r2SCAN+rVV10 gives the reaction Zn-O + H2 → Zn-H + H-O of one molecule with one Zn-O bond in ZnSnO3 with an amorphous structure (for the bond that gave the lowest TS in the search) (remark: barely checked against measurements; a learned potential made the glass; probably about 0.2 eV too low, to judge by coupled cluster on molecules; the search is unsure in glasses with a metal; reducing the cations instead may be far more favourable; the molecule may have easier ways to react) an activation barrier (from the molecule's lowest state beside the bond) of 0.34 eV.
RPBE on r2SCAN geometries predicts that Ta diffusion via vacancies in AlIr in Pm-3m (substituting for Al, as a complex with a vacant Al site) (remark: not checked against measurements; activation energies built on it missed their lab check) has a migration barrier (in all three dimensions) of 3.57 eV and a top of the highest hop in which the guest moves (above the lowest guest-vacancy pair) of 3.57 eV.